Calculated properties

TM predicts that CoGaF6 in R-3 has an electronic DOS in a window of about ±0.2 eV centered on the Fermi energy of 0.639 states/eV per atom, a degree of spin polarisation around EF of -99.98 % and a largest local magnetic moment (spin contribution) of 3.175 Bohr magnetons. r²SCAN predicts that AlGa2B2N5 in R3m (pressurized to 9 GPa) has a V/N of 9 Å3/atom. PET-OMat-S (machine-learned potential) predicts that Al3LaMg4 in P4/mmm (lattice parameters set to Mg4LaGa3 values) has a K0 of 60 GPa. LDA+U predicts that Ca2ZnO3 in P-3m1 (remark: doubtful) has an orientationally averaged effective hole mass (harmonic average) of 0.924 m₀.